At the r2SCAN level, a Ga atom (bonded to 4 O at 1.80 to 1.89 Å) in Ga2O3 in the amorphous phase (quenched structure 4, no defects) (remark: such values missed their lab check; a learned potential made the glass) shows a ⁷¹Ga quadrupole coupling constant (C_Q) of -11.2 MHz and an EFG asymmetry parameter η of 0.07.

According to LAK on r2SCAN geometries, a Ga atom (bonded to 4 O; 3.30 Å from the defect) at an O vacancy (charge +2; the missing O was bonded to 2 In and 1 Ga; nearest metals Ga at 2.1 Å, In at 2.5 Å, In at 2.5 Å, Ga at 2.6 Å and Ga at 3.3 Å) in amorphous InGaZnO4 (remark: such values missed their lab check; a learned potential made the glass) has a ⁷¹Ga quadrupole coupling constant (C_Q) of -20.6 MHz.

At the r2SCAN with semicore states level, a Ga atom (bonded to 4 O at 1.82 to 1.87 Å) (the highest in coupling of 3 such) in amorphous ternary oxide containing indium and gallium in a mole ratio of 1 to 1 (quenched structure 4, no defects) (remark: such values missed their lab check; a learned potential made the glass) shows a ⁷¹Ga quadrupole coupling constant (C_Q) of 20.4 MHz.

At the HSE06 on r2SCAN geometries level, a Ga atom (bonded to 4 O; 3.69 Å from the defect) at an O vacancy holding one H (charge +1; as H on metal; the missing O was bonded to 2 Ga and 1 Zn; nearest metals Ga at 1.9 Å, Zn at 1.9 Å, Ga at 2.4 Å, Ga at 3.7 Å and Zn at 3.9 Å) in amorphous InGaZnO_x (In/Ga/Zn molar ratio 1/3/2) (remark: such values missed their lab check; a learned potential made the glass) shows a ⁷¹Ga quadrupole coupling constant (C_Q) of -25.7 MHz.